First-principles data

formula	case	theory	remark	initial-state O 1s binding-energy shift (relative to its element's mean in the defect-free film) [eV]	initial-state O 1s binding-energy shift (relative to the same atom without the defect) [eV]
reduced-density amorphous InGaZnO₄ (ρ = 5.53 g cm⁻³)	O atom (neighbours Ga at 1.98 Å (which has 4 O), Zn at 2.01 Å (4 O), In at 2.09 Å (5 O), Zn at 2.22 Å (5 O); 2.31 Å from the defect) at an O vacancy holding one H (charge -1; as H on metal; the missing O was bonded to 2 In and 1 Ga; nearest metals In at 1.4 Å, In at 2.1 Å, Ga at 2.7 Å, Ga at 3.2 Å and Zn at 3.2 Å)	DFT (r2SCAN)	not checked against measurements; a learned potential made the glass; it may ionize in a larger cell; metals trap two of the electrons, and in HSE06 such forms are almost never as stable as charge +1; without the cell's charged background, about 0.2 eV higher per unit of positive charge; with the core hole its sign may differ	-0.28	-0.47